According to rev-vdW-DF2, cyclo[C(C(CH)(CH3))CHCHC(CH2)CHCH] adsorbed on Ru(0001) has a shortest C–Ru bond length between adsorbate and surface of 2.06 Å, a length of the C–H bond in the adsorbed state of 1.14 Å and a r_max(C–C), adsorbate-internal bonds of 1.51 Å.